Simulation summary

crystal, symmetry, case, method, result
Bi2Zn3, Pn-3m, at 1.5 GPa, GGA-PBEsol, lattice constant a 6.374 Å; density 7.875 g/cm³; mean distance to the nearest neighbour 2.760 Å; shortest distance from Zn to its first shell of neighbours 2.760 Å; longest distance from Zn to its first shell of neighbours 2.760 Å; change in volume -3.110 %
Zr2CaBaO6, P4/mmm, -, GGA-PBE, calculated band gap 3.21 eV
Ge3SnO8, P2/m, -, GW (G0W0 from PBE), calculated smallest direct gap 3.131 eV
BiGaNi2, Pmc2_1, -1.2% uniaxial strain along [001], PET-MAD-S 1.6 (machine-learned potential), volume 16.3 Å³ per atom